AlB2-type TiB2 (P6/mmm), -0.75% uniaxial strain along [11-20] / r²SCAN (remark: without LO-TO splitting) / highest zone-center phonon: 917 cm⁻¹
In3GaP3Sb (R3m, #160), +3% uniaxial deformation along [1-100], cell otherwise fixed / GGA-PBEsol (remark: without LO-TO splitting) / highest zone-center phonon: 336 cm⁻¹
TiMo2 (Cmcm, #63) / HSE06 (remark: without LO-TO splitting) / highest zone-center phonon: 289 cm⁻¹
AgCu2GaO4 (I-42m, #121) / SevenNet-0 (machine-learned potential) (remark: without LO-TO splitting) / highest zone-center phonon: 540 cm⁻¹